First-principles data

| compound | space group | theory | C_Q(⁷Li) [MHz] |
|---|---|---|---|
| LiCoO₂ | R3̄m | r2SCAN+U | 0.846 |
| CsLiO | I4/mmm | r2SCAN+U | 0.830 |
| RbLiO | Cmce | r2SCAN+U | 0.586 |
| scheelite-type LiYMo₂O₈ | I4̄ | r2SCAN+U | 0.034 |